Q: What does rev-vdW-DF2 give for MnPdSeS3 [Cm, no. 8] (+1.6% uniaxial strain along [010])?
A: The largest spin moment on one atom is 2.670 μB, the energy relative to the unstrained cell is 1.533 meV/atom and the uniaxial stress, positive in tension is 1.782 GPa.

Q: What does HSE06 give for CaAl2Te4 [I422, no. 97]?
A: The lattice constant a is 8.141 Å, the lattice constant c is 6.674 Å, the density is 4.538 g/cm³ and the mean distance to the nearest neighbour is 2.741 Å.

Task: estimate the LDA result for Li2WS4 [I-42m, no. 121] (remark: doubtful: it includes the strain energy of another functional's geometry).
Answer: formation energy -0.9 eV per atom

Task: estimate the SevenNet-0 (machine-learned potential) result for Sc3BiO7 [Cmcm, no. 63].
Answer: lowest optical phonon at the zone centre (negative if imaginary) -129.2 cm⁻¹

Task: estimate the SevenNet-0 (machine-learned potential) result for Co2Ni2AgAl5 [P2/m, no. 10] (at 4 GPa).
Answer: volume 12 Å³ per atom

Task: estimate the r²SCAN result for Sc3SnO2 [P6_3/mmc, no. 194].
Answer: volume 15 Å³ per atom

Q: What does PET-OMat-S (machine-learned potential) give for PtTa2O6 [P4_2/mnm, no. 136]?
A: The volume is 13 Å³ per atom.

Q: What does PET-MAD-S 1.6 (machine-learned potential) give for HfTaV2C4 [C2/m, no. 12] (+1.5% uniaxial strain along [100])?
A: The energy relative to the unstrained cell is 2.293 meV/atom and the uniaxial stress, positive in tension is 4.732 GPa.